First-principles data

Formula	Space group	Functional	Result
orthorhombic Br2Co2KSe2	#71	r2SCAN+rVV10	current spin polarization (I_maj − I_min)/(I_maj + I_min) 0.0 %
hexagonal Ba3CrN3	#176	PBE	current spin polarization (I_maj − I_min)/(I_maj + I_min) 0.0 %; plasma frequency ratio (largest/intermediate) 5.5
tetragonal CsCu6P2	#123	r2SCAN+rVV10	current spin polarization (I_maj − I_min)/(I_maj + I_min) 0.0 %; rms electron velocity at the Fermi level 6.00 10⁵ m/s; minimum plasma frequency over all directions 0.88 eV; ρλ figure of merit 16.9 10⁻¹⁶ Ω m²; resistivity–mean free path product along the most favorable axis 11.4 10⁻¹⁶ Ω m²; product of bulk resistivity and mean free path along the least favourable axis 372.2 10⁻¹⁶ Ω m²
trigonal Mo2Pb2PdSe4	#164	r2SCAN+rVV10	current spin polarization (I_maj − I_min)/(I_maj + I_min) 0.0 %; rms electron velocity at the Fermi level 6.61 10⁵ m/s; minimum plasma frequency over all directions 0.45 eV; ρλ figure of merit 25.5 10⁻¹⁶ Ω m²; resistivity–mean free path product along the most favorable axis 17.2 10⁻¹⁶ Ω m²; product of bulk resistivity and mean free path along the least favourable axis 742.9 10⁻¹⁶ Ω m²
Y5GaGe2	Cmcm	r2SCAN	current spin polarization (I_maj − I_min)/(I_maj + I_min) 0.0 %; minimum plasma frequency over all directions 0.88 eV; highest Drude plasma frequency along any direction 0.95 eV; ρλ figure of merit 90.6 10⁻¹⁶ Ω m²; resistivity–mean free path product along the most favorable axis 82.7 10⁻¹⁶ Ω m²; product of bulk resistivity and mean free path along the least favourable axis 97.0 10⁻¹⁶ Ω m²
Ca3Cu2O4Br2	I4/mmm	r2SCAN	current spin polarization (I_maj − I_min)/(I_maj + I_min) 0.0 %; minimum plasma frequency over all directions 0.07 eV; highest Drude plasma frequency along any direction 3.67 eV; ρλ figure of merit 34.9 10⁻¹⁶ Ω m²; resistivity–mean free path product along the most favorable axis 23.3 10⁻¹⁶ Ω m²; rms electron velocity at the Fermi level 6.33 10⁵ m/s
tetragonal Mo3Si3Ti2	#87	r2SCAN+rVV10	current spin polarization (I_maj − I_min)/(I_maj + I_min) 0.0 %; Fermi speed 2.35 10⁵ m/s; minimum plasma frequency over all directions 2.47 eV; ρλ figure of merit 19.2 10⁻¹⁶ Ω m²; resistivity–mean free path product along the most favorable axis 16.2 10⁻¹⁶ Ω m²; product of bulk resistivity and mean free path along the least favourable axis 21.2 10⁻¹⁶ Ω m²
tetragonal H9La4	#123	r2SCAN+rVV10	current spin polarization (I_maj − I_min)/(I_maj + I_min) 0.0 %; rms electron velocity at the Fermi level 4.40 10⁵ m/s; minimum plasma frequency over all directions 1.19 eV; ρλ figure of merit 28.5 10⁻¹⁶ Ω m²; resistivity–mean free path product along the most favorable axis 20.3 10⁻¹⁶ Ω m²; product of bulk resistivity and mean free path along the least favourable axis 146.8 10⁻¹⁶ Ω m²
tetragonal Ge3Sr5	#140	r2SCAN	current spin polarization (I_maj − I_min)/(I_maj + I_min) 0.0 %; minimum plasma frequency over all directions 0.60 eV; highest Drude plasma frequency along any direction 1.32 eV; ρλ figure of merit 102.0 10⁻¹⁶ Ω m²; resistivity–mean free path product along the most favorable axis 72.9 10⁻¹⁶ Ω m²; product of bulk resistivity and mean free path along the least favourable axis 504.6 10⁻¹⁶ Ω m²
trigonal IK2Rb2	#164	r2SCAN+rVV10	current spin polarization (I_maj − I_min)/(I_maj + I_min) 0.0 %; rms electron velocity at the Fermi level 6.55 10⁵ m/s; minimum plasma frequency over all directions 0.43 eV; ρλ figure of merit 41.8 10⁻¹⁶ Ω m²; resistivity–mean free path product along the most favorable axis 28.4 10⁻¹⁶ Ω m²; product of bulk resistivity and mean free path along the least favourable axis 733.8 10⁻¹⁶ Ω m²
ThPd2	I4/mmm	PBE	current spin polarization (I_maj − I_min)/(I_maj + I_min) 0.0 %
hexagonal IrSnY	#189	r2SCAN+rVV10	current spin polarization (I_maj − I_min)/(I_maj + I_min) 0.0 %; rms electron velocity at the Fermi level 3.60 10⁵ m/s; minimum plasma frequency over all directions 2.86 eV; ρλ figure of merit 18.4 10⁻¹⁶ Ω m²; resistivity–mean free path product along the most favorable axis 11.7 10⁻¹⁶ Ω m²; product of bulk resistivity and mean free path along the least favourable axis 25.8 10⁻¹⁶ Ω m²